DFT results

A vacant Ti site (VTi) in tetragonal SrTiO$_{3}$ (charge -1, spin 1/2, about C1 symmetry, nucleus: Sr with 12 O at 2.50 to 2.94 Å, 2.5 Å from the atom with the most spin) was studied in DD-PBE0 on HSE06 geometries (remark: this charge is never the stable one; the state is in doubt; some of the distortion may be the host's own; the sign means little, as η is near 1), where its ⁸⁷Sr quadrupolar coupling constant C$_{Q}$ equals -21.8 MHz.